At the DFT-PBEsol level, Au substituting for Mn in L12 MnNi3 (Pm-3m) (1 in 8) shows a density of states within about 0.4 eV of the Fermi level of 1.247 states/eV per atom, a spin polarisation near the Fermi level of 9.35 %, a net spin moment of the cell of 32.2 μB and a largest spin moment on one atom of 3.098 μB.